First-principles data

When CdZnSn₂Sb₄ [I-4] is calculated with r2SCAN+rVV10, the Cd RMS displacement per axis at 298 K is 0.141 Å, the Zn RMS displacement per axis at 298 K is 0.135 Å, the Sn RMS displacement per axis at 298 K is 0.117 Å and the Sb RMS displacement per axis at 298 K is 0.117 Å.

When InGaS₃ [Cmc2₁] (at 600 kelvin) is calculated with r2SCAN+rVV10, the median speed of the phonons responsible for heat conduction along the hardest heat-flow direction is 1.6 km s⁻¹ and the median lifetime of heat-carrying phonons along the direction of lowest thermal conductivity is 42 ps.

When ζ-Fe2N-type W₂C is calculated with r²SCAN, the relative change in cell parameter a (%) for a relative volume change of 1% is 0.29, the axial strain ε_b (%) at a volume strain of 1% is 0.36 and the percentage change in lattice constant c for a volume change of 1% is 0.35.

We ran r²SCAN on LiAlB₁₄ [Imma] and found that its wavenumber of the most intense infrared band is 339 cm⁻¹, its highest infrared intensity among the vibrational modes is 856 km/mol, its total infrared absorption intensity is 4185 km/mol and its wavenumber of the highest-lying longitudinal polar phonon is 1065 cm⁻¹.

We ran r2SCAN+rVV10 on BaAu₂GeSe₂S₂ [C2] (at 300 kelvin) and found that its phonon thermal conductivity along the a axis is 1.4 W/m·K, its κ_L,b is 0.55 W/m·K and its κ_lat (c axis) is 1.9 W/m·K.

We ran r²SCAN on TiMnCoSi [F-43m] (remark: signs depend on the cell's orientation) and found that its d14 is -4.7 pC/N.

When sulphohalite (Na₆(SO₄)₂ClF) is calculated with r²SCAN, the Na RMS displacement per axis at 298 K is 0.119 Å, the S RMS displacement per axis at 298 K is 0.085 Å, the Cl RMS displacement per axis at 298 K is 0.117 Å, the O RMS displacement per axis at 298 K is 0.127 Å and the F RMS displacement per axis at 298 K is 0.093 Å.

We ran r2SCAN+U on MnP₂O₆ [C2/c] (at 600 kelvin) and found that its a-axis κ_ph within one 100 nm crystallite is 1.4 W/m·K, its intragrain lattice thermal conductivity along b for a grain size of 100 nm is 1.3 W/m·K and its lattice thermal conductivity κ_L of an individual 100 nm crystallite along the c axis is 4.1 W/m·K.

When TaS₄ [C2/c] (at 300 kelvin) is calculated with r2SCAN+rVV10, the median speed of the phonons responsible for heat conduction along the hardest heat-flow direction is 1.0 km s⁻¹ and the median lifetime of heat-carrying phonons along the direction of lowest thermal conductivity is 23 ps.

When Ba₂NiPtO₆ [P-3m1] is calculated with r2SCAN+U, the wavenumber of the highest-lying longitudinal polar phonon is 628 cm⁻¹.

We ran r²SCAN on Ca₉Sn₃N₂ [P-3m1] (at 600 kelvin) and found that its phonon frequency at 50% of cumulative κ_lat (grain size 100 nm) is 56 cm⁻¹ and its phonon frequency at 90% of cumulative κ_lat (grain size 100 nm) is 154 cm⁻¹.

We ran r2SCAN and r2SCAN+rVV10 on Ca₂LaAgSe₄ [P2/m] and found that its high-frequency dielectric constant ε_∞ is 6.25, its optical index n is 2.50, its optical birefringence is 0.046, its below-bandgap Fresnel reflectance is 0.184, its electronic contribution to the polarizability is 31.7 Å³ per formula unit and its wavenumber of the highest-lying longitudinal polar phonon is 266 cm⁻¹.

When CdZnCo₂F₈ [Cmmm] is calculated with r2SCAN+U, the vibrational Helmholtz free energy at 50 K is 46 meV atom⁻¹, the vibrational Helmholtz free energy at 100 K is 44 meV atom⁻¹, the vibrational Helmholtz free energy at 200 K is 31 meV atom⁻¹, the vibrational Helmholtz free energy at 298 K is 8 meV atom⁻¹, the vibrational Helmholtz free energy at 600 K is -101 meV atom⁻¹ and the vibrational Helmholtz free energy at 1000 K is -303 meV atom⁻¹.

When Fe₄O₄(AsO₄)₃ [P-43m] is calculated with r2SCAN+U (remark: has imaginary modes), the largest imaginary phonon frequency is -226 cm⁻¹ and the highest phonon frequency ω_max is 894 cm⁻¹.

When SrGe(BO3)2 [R-3] (at 300 K) is calculated with r²SCAN, the phonon frequency at 50% of cumulative κ_lat (grain size 100 nm) is 97 cm⁻¹ and the phonon frequency at 90% of cumulative κ_lat (grain size 100 nm) is 242 cm⁻¹.

When Ag₄Zn₅ [I4/mmm] is calculated with r²SCAN, the superconducting gap parameter Δ is 0.029 meV, the London penetration depth λ_L is 26 nm, the coherence length in the superconducting state is 7200 nm, the electronic specific heat coefficient γ including electron-phonon enhancement is 7.4 mJ/(K² mol of formula units), the N(E_F) for both spins is 0.25 per eV per atom and the ħΩ_p is 9.0 eV.